TS for N penetration into the Si/Ti-terminated TiSi(210) surface, axes b < c < a, 1.0 N atoms/nm², between its most stable site on the surface and that up to 2.15 Å deep / rev-vdW-DF2 / height of N above the clean surface's top atoms -1.47 Å / distance from N to the nearest Ti 1.92 Å / distance from N to the nearest Si 2.17 Å / Bader charge of N -1.58 e